First-principles data

Compound, Symmetry, System, Theory, Result, experiment
(10-11) potassium metaantimonate surface, R-3, 18.2 Å film, PBEsol, surface energy 0.66 J/m2, -
α-cesium chloride, -, -, PBEsol, bulk modulus 19 GPa, "bulk modulus 17.3 GPa (CsCl structure, 300 K)"